First-principles data

clean RuAl(110) surface, W atom (in Cl3W; bonded to 3 Cl, and to 2 Ru and 2 Al of the surface) of reacted WCl5 (split into Cl3W (on Al and Ru) and 2 × Cl (on Al and Ru)), adsorbate coverage of 1.00 per nm² / r²SCAN+rVV10 (remark: other products may be lower) / shortest bond length W-Cl 2.27 Å / longest bond length W-Cl 2.41 Å / shortest bond length W-Ru (to the surface) 2.35 Å / longest bond length W-Ru (to the surface) 2.47 Å / shortest bond length W-Al (to the surface) 3.02 Å / longest bond length W-Al (to the surface) 3.06 Å
amorphous oxide with a metal composition of In:Ga:Zn = 1:2:1, interstitial H (charge 0; with a neutral H atom or a hole on O) / r²SCAN (remark: not checked against measurements; a learned potential made the glass; such forms are almost never the stable ones; some sites aren't minima in HSE06; some sites ionize in HSE06) / standard deviation of the whole ESR pattern from In, Ga and H hyperfine splittings (mean over 9 sites) 19.6 mT / standard deviation of the whole ESR pattern from In, Ga and H hyperfine splittings (lowest of 9 sites) 13.9 mT / standard deviation of the whole ESR pattern from In, Ga and H hyperfine splittings (highest of 9 sites) 28.3 mT / scatter (1σ) of the standard deviation of the whole ESR pattern from In, Ga and H hyperfine splittings (over 9 sites) 3.9 mT